{"compound": "CdGeBr6", "space_group": "R3", "system": "sheet, 2 layers", "method": "HSE06@PBE", "calculated smallest direct gap [eV]": 2.541}
{"compound": "orthorhombic HfSnO4(100) surface", "space_group": "Cmmm", "system": "13.6 Å thick", "method": "HSE06@PBE", "ionization energy [eV]": 8.77}
{"compound": "LaMn2Ge2", "space_group": "I4/mmm", "system": "(101) surface, 11.4 Å film", "method": "DFT-LDA", "density of states within about 0.2 eV of the Fermi level [states/eV per atom]": 0.824, "spin polarisation near the Fermi level [%]": -21.83, "largest spin moment on one atom [μB]": 2.853}
{"compound": "Hf2IrAgSn2", "space_group": "R3m", "system": "neutral Hf interstitial, 24-atom cell", "method": "SCAN", "remark": "doubtful", "net spin moment of the cell [μB]": 2}
{"compound": "willemite-II trisilicon tetranitride", "system": "Ga(Si) defect, substitution level 1/12", "method": "DFT-LDA", "largest spin moment on one atom [μB]": 0.068}
{"compound": "strontium difluoride", "system": "(111) film, t ≈ 10 Å, outermost F atoms replaced with Cl", "method": "DFT (PBE)", "mean distance to the nearest neighbour [Å]": 2.611, "height between the outermost atoms [Å]": 9.951, "distance from a replaced site to the nearest atom of the rest of the film [Å]": 2.862}
{"compound": "monoclinic TiSn2S4Se2", "space_group": "Cm", "system": "sheet, thickness of 2 layers", "method": "r²SCAN+rVV10", "calculated smallest direct gap [eV]": 0.765}
{"compound": "HfSiO4", "space_group": "I41/amd", "system": "(110) surface, 9.3 Å film", "method": "HSE06 hybrid DFT", "ionization energy [eV]": 9.08}